r2SCAN predicts that Bi2O2(SO3) [P1] has a first-order pressure coefficient of the electronic gap of -18.3 meV/GPa, a calculated band gap volume deformation potential of 0.87 eV, a calculated slope of the minimum direct gap vs. ln(V/V_0) of -2.62 eV and a bulk modulus −V(∂P/∂V) of 47.4 GPa.
r2SCAN gives Ti2CrIr2AuAl2 [P-4m2] (remark: metallic, and in good metals electrons carry most of the heat) a Pugh's ratio B/G of 2.54, a v_l of 5.09 km s⁻¹, a speed of sound (transverse waves) of 2.59 km s⁻¹, a Debye-averaged speed of sound of 2.90 km s⁻¹, a Debye temperature θ_D of 354 K and a minimum lattice thermal conductivity κ_min of 0.96 W/m·K.
r2SCAN predicts that Zr(C2O4)(OH)2 [C2/c] has a splitting of the top two valence bands of 0.11 eV.
r²SCAN+U+rVV10 gives C2H6CoO6 [P21/c] an elastic tensor component C11 of 57.3 GPa, an elastic tensor component C12 of 23.6 GPa, an elastic tensor component C13 of 28.3 GPa, an elastic tensor component C22 of 32.8 GPa, an elastic tensor component C23 of 24.4 GPa and an elastic tensor component C33 of 45.5 GPa.
r²SCAN+rVV10 gives Tl2ReBr4Cl2 [C2/m] an atomic volume of 28.4 A^3/atom.
r2SCAN predicts that LaYAu2 [P4/mmm] has a ΔE_f of -0.88 eV/atom.
HSE06 gives RaAc2PtO5 [P4/mbm] a calculated smallest direct gap of 4.05 eV, a calculated E_g^SOC of 3.52 eV and a calculated smallest direct gap including spin–orbit coupling (SOC) of 3.75 eV.
r²SCAN + spin-orbit coupling gives Tl3IBrF [P21/m] a spin-orbit-induced spin splitting in the valence band of 0.00 meV, a valence-band spin-splitting constant of 0.00 eV Å, a conduction-band spin splitting of 0.00 meV and a spin-splitting parameter α of the conduction band of 0.00 eV Å.
r2SCAN gives TcRh6Sn [P4/mmm] a Tc 4d partial density of states at the Fermi level per eV per Tc atom of 1.18, a Rh 4d partial density of states at the Fermi level per eV per Rh atom of 0.59, a Sn 5s partial density of states at the Fermi level per eV per Sn atom of 0.015 and a Sn 5p partial density of states at the Fermi level per eV per Sn atom of 0.15.
r²SCAN+rVV10 gives SrAuBi [P63/mmc] an α_s (opaque sample) of 52 %, a VLT (10 nm film) of 17 %, a spectral width of the hyperbolic regime of 0.00 eV and a mean ε2 over 800–2500 nm (interband only, no Drude term) of 9.1.
r2SCAN gives Ac2SF4 [R-3m] a number of 6d electrons per actinium atom in filled states of 1.0, a DOS-weighted average of E − E_VBM over occupied Ac 6d states of -3.62 eV, a number of 5f electrons per actinium atom in filled states of 0.4, a DOS-weighted average of E − E_VBM over occupied Ac 5f states of -3.41 eV, a number of 3p electrons per sulfur atom in filled states of 4.7 and a DOS-weighted average of E − E_VBM over occupied S 3p states of -0.54 eV.
r²SCAN+U gives Li3Ni3O3F5 [Cm] a hole band mass in a direction inclined at 5° to [100] of 1.3 mₑ, an effective mass of holes in the b direction of 2.7 mₑ and a hole effective mass at 5° from the normal to the ab plane of 15 mₑ.
r2SCAN predicts that Ga5Sn2 [C2/m] has an ε_1 at 633 nm of -28 and an ε″(633 nm) of 35.
r2SCAN predicts that BaNiScS3 [P-1] has a distance between the nearest nickel and sulfur atoms of 2.29 Å, a distance between the nearest scandium and sulfur atoms of 2.55 Å and a distance between the nearest barium and sulfur atoms of 3.13 Å.
r²SCAN+rVV10 gives C25H32N2O7 [P1] a number of 2p electrons per carbon atom in filled states of 2.7, a DOS-weighted average of E − E_VBM over occupied C 2p states of -4.68 eV, a number of 1s electrons per hydrogen atom in filled states of 0.7, a DOS-weighted average of E − E_VBM over occupied H 1s states of -4.86 eV, a number of 2p electrons per oxygen atom in filled states of 4.5 and a DOS-weighted average of E − E_VBM over occupied O 2p states of -3.62 eV.
r2SCAN gives Ti3RuIr2 [P4/mmm] a calculated E_g^SOC of 0.00 eV.
r2SCAN predicts that Rh4Ir2Pd [R-3m] has a number of 4d electrons per rhodium atom in filled states of 8.1, a band center ε_4d − E_F of occupied Rh states of -3.09 eV, a number of 5d electrons per iridium atom in filled states of 7.8, a band center ε_5d − E_F of occupied Ir states of -3.92 eV, a number of 4d electrons per palladium atom in filled states of 9.2 and a band center ε_4d − E_F of occupied Pd states of -3.06 eV.
r2SCAN gives Zr2NiSi2 [C2/m] an optical reflectivity R at 450 nm of 45 %, an optical reflectivity R at 550 nm of 47 %, an optical reflectivity R at 633 nm of 52 % and an optical reflectivity R at 650 nm of 52 %.
r²SCAN+rVV10 gives C4H6CuO6 [P21/c] a distance between the nearest hydrogen and oxygen atoms of 1.01 Å, a distance between the nearest hydrogen and carbon atoms of 1.09 Å, a distance between the nearest carbon and oxygen atoms of 1.25 Å and a distance between the nearest copper and oxygen atoms of 1.91 Å.
r2SCAN predicts that SrTaO2N [Pc] has a density of states effective mass for electrons of 0.71 mₑ, a conduction-band effective DOS at 300 K of 1.5e+19 cm⁻³, a gap to the next-higher conduction band of 0.05 eV, an effective hole mass of 1.6 mₑ, a m*_DOS,h of 3.0 mₑ and an effective DOS N_v (T = 300 K) of 1.3e+20 cm⁻³.
r²SCAN shifted to the HSE06 gap gives Tl2Cu2HfS4 [C2/m] a refractive index at 589 nm at 4° to the c axis of 3.30, a n_b(589 nm) of 3.39 and a n (λ = 589 nm, E nearly ⊥ bc) of 3.56.
r2SCAN predicts that ordered RhSn0.75Ge0.25 [Pm] has a shear modulus μ of 50.8 GPa, a Young modulus of 136 GPa, a ν of 0.34, a volumetric mass density of 9.73 g/cc, a bulk modulus −V(∂P/∂V) of 133 GPa and an A^U of 1.9.
r2SCAN predicts that LaAcCuO4 [I4mm] has a hole eff. mass (ab plane) of 1.5 mₑ and a hole mass parallel to the c-axis of 2.6 mₑ.
r²SCAN+U gives LuCoO2 [R-3m] a number of 5d electrons per lutetium atom in filled states of 1.3, a DOS-weighted average of E − E_VBM over occupied Lu 5d states of -5.22 eV, a number of 4f electrons per lutetium atom in filled states of 14, a DOS-weighted average of E − E_VBM over occupied Lu 4f states of -4.24 eV, a number of 3d electrons per cobalt atom in filled states of 7.5 and a DOS-weighted average of E − E_VBM over occupied Co 3d states of -2.71 eV.
HSE06 gives Ca5Bi3H [P63/mcm] a calculated smallest direct gap of 0.30 eV, a calculated E_g^SOC of 0.16 eV and a calculated smallest direct gap including spin–orbit coupling (SOC) of 0.16 eV.
r2SCAN predicts that ordered Sc2AgGa0.5Al0.5 [R-3m] has an imaginary part of the interband dielectric function at 0.5 eV of 68, an imaginary part of the interband dielectric function at 0.75 eV of 23, an imaginary part of the interband dielectric function at 1 eV of 17, an imaginary part of the interband dielectric function at 1.25 eV of 18, an imaginary part of the interband dielectric function at 1.5 eV of 19 and an imaginary part of the interband dielectric function at 2 eV of 16.
r²SCAN+U predicts that Ni5(Se2O5)2(HSeO3)2Cl4 [C2/c] has a net spin moment of 0.06 μB per atom.
r²SCAN+U predicts that MgNi2TeO6 [P21/c] has an electron band mass of 0.40 mₑ.
r2SCAN predicts that Ba2In3Sn [Cm] has an elastic tensor component C46 of 0.4 GPa.
r²SCAN+rVV10 shifted to the HSE06 gap predicts that BaGe2S5 [Fd-3m] has a direct absorption edge (α = 10 μm⁻¹) of 4.02 eV, a coefficient of direct absorption for 589 nm light of 0.00 per μm and an ideal PCE at 0.5 μm absorber thickness (direct transitions only) of 1.0 %.
r2SCAN predicts that SrCaGaSn [Amm2] has an ε_1 at 633 nm of 6.0 and an ε″(633 nm) of 19.
r²SCAN+rVV10 predicts that LiPbAuSe2 [P2/c] has a ΔE_f of -0.65 eV/atom.